Computed values

Within HSE06+D3(BJ), S_O near the amorphous HfO₂/MoS₂ monolayer heterointerface (1.2 Å into the amorphous HfO2 from interface 1, at a site bonded to 3 Hf) (remark: one site in one model; a metastable level; includes a wider rearrangement of the stack; this method missed its lab check; includes rebonding) is found to have an unrelaxed +1 → 0 transition level above the valence band of monolayer MoS₂ of 1.66 eV, an E(q = 0, geometry of q = +1) − E(q = 0, relaxed geometry) of 0.99 eV and an offset ΔQ of the potential energy minima in the configuration coordinate diagram, +1/0 of 6.9 amu^½ Å.